Formula & System & Theory & Remark & Result \\
\hline
monoclinic HfO$_2$(-111) hydroxylated to 2.3 OH/nm² at terminal sites and 2.3 OH/nm² at bridging sites & reaction MoO2Cl2 → MoO2Cl* + Cl* at a full inhibitor layer of (dimethylamino)trimethylsilane (bound by SiMe3(NMe2) + H* → SiC3H9* + C2H7N; 3.1 per nm²), 1.31 nm² cell, gas at 10 Pa & transition-state theory on ωB97M-V//r2SCAN+rVV10 & not checked against measurements; from a constrained structure, not a true saddle; the top may be a constrained point on the way into the layer; the top of the way in, as none of the reaction's own was located; with estimated vibrations & Arrhenius activation energy of the reaction from the adsorbed state (400 °C) 0.68 eV; log10 of the rate constant of the reaction from the adsorbed state in s⁻¹ (400 °C) 6.1; log10 of the forward rate per site in s⁻¹, ignoring the reverse reaction (400 °C) -4.1 \\
amorphous SiO$_2$ with 4.1 OH/nm² & reaction O-H* + Ir(MeCp)(chd) → O-Ir(chd)* + MeCpH (Ir(MeCp)(chd) = (1,3-cyclohexadiene)(methylcyclopentadienyl)iridium) at a full inhibitor layer of (dimethylamino)trimethylsilane (bound by SiMe3(NMe2) + H* → SiC3H9* + C2H7N; 2.8 per nm²), 1.45 nm² cell, gas at 10 Pa & transition-state theory on ωB97M-V//r2SCAN+rVV10 & not checked against measurements; from a constrained structure, not a true saddle; one patch of a glass that a learned potential made; the slab has a lower form; with estimated vibrations & Arrhenius activation energy of the reaction from the adsorbed state (250 °C) 3.92 eV; log10 of the rate constant of the reaction from the adsorbed state in s⁻¹ (250 °C) -24.3; log10 of the reaction probability per collision (250 °C) -36.3 \\
bare TiN(100) & reaction MoO2Cl2 → MoO2Cl* + Cl* at a full inhibitor layer of 1,3-diisopropylimidazol-2-ylidene (bound by IiPr → C9H15N2* + ½ H2; 1.7 per nm²), 1.78 nm² cell, gas at 10 Pa & transition-state theory on rev-vdW-DF2//r2SCAN+rVV10 & not checked against measurements; from a constrained structure, not a true saddle; its electronic state is in doubt; with estimated vibrations & Arrhenius activation energy of the reaction from the adsorbed state (400 °C) 0.77 eV; log10 of the rate constant of the reaction from the adsorbed state in s⁻¹ (400 °C) 7.5; log10 of the reverse rate constant in s⁻¹ (400 °C) 10.3; log10 of the forward rate per site in s⁻¹, ignoring the reverse reaction (400 °C) 4.2 \\
clean ruthenium (0001) surface & reaction Ru(EtCp)2 → C14H17Ru* + H* (by C-H scission; Ru(EtCp)2 = bis(ethylcyclopentadienyl)ruthenium) at a full inhibitor layer of benzoic acid (bound by PhCOOH → C7H5O2* + ½ H2; 1.9 per nm²), 1.57 nm² cell, gas at 10 Pa & transition-state theory on optB88-vdW//r2SCAN+rVV10 & not checked against measurements; the inhibitors move aside, over an unknown barrier; with estimated vibrations & Arrhenius activation energy of the reaction from the adsorbed state (250 °C) 1.49 eV; log10 of the rate constant of the reaction from the adsorbed state in s⁻¹ (250 °C) -1.6; log10 of the reverse rate constant in s⁻¹ (250 °C) 11.4; log10 of the reaction probability per collision (250 °C) -10.1 \\